* BaSi7P10 (P1), Ge replacing P (site 3 of 10), 1 in every 20 substituted: SevenNet-l3i5+D3(BJ) (machine-learned potential) substitution energy E_sub 0.89 eV
* CaC12 (P6/mmm), sheet, number of layers: 3: SCAN+rVV10 electronic DOS in a window of about ±0.2 eV centered on the Fermi energy 0.182 states/eV per atom
* ordered W0.5Mo0.5SeTe, sheet: r²SCAN electron affinity 3.90 eV
* ordered Cd0.5Hg0.5Se0.5Te0.5 (P2), In replacing Cd (next to 1 Se and 3 Te), 1 in every 6 substituted: r²SCAN theoretical occupied-unoccupied gap 0.000 eV
* Ag2ClBr (I-42d): PET-OMAD-S (machine-learned potential) cell volume per atom 27.2 Å3/atom
* FeSi2 (iron disilicide) (P4/mmm), (110) facet, 7.6 Å thick: MACE-MPA-0 (machine-learned potential) surface energy γ 1.59 J/m^2
* half-Heusler ErNiSb: PBEsol+DMFT maximum dynamically screened moment of a d shell in the paramagnetic state 0.036 Bohr magnetons, highest instantaneous on-site magnetic moment of the d electrons 0.951 Bohr magnetons
* SnTe2 (tin ditelluride) (Pa-3), Sb replacing Te, 1 in every 16 substituted: r²SCAN lattice parameter along the a axis 7.571 angstrom, average of the 4 shortest interatomic distances from the doping site 2.996 angstrom, change in average atomic volume -1.376 %
* Zn6S5Se (C2), neutral Se interstitial, 36-atom cell: HSE06 largest displacement of a host atom 1.117 angstrom
* Hf3Ge2 (P4/mbm): r²SCAN electronic DOS in a window of about ±0.4 eV centered on the Fermi energy 0.603 states/eV per atom
* BaTaRhO6 (P312), (11-20) facet, 10.5 Å thick: HSE06 VBM depth below vacuum 7.10 eV
* LaO2 (Amm2): HSE06 theoretical energy gap 4.28 eV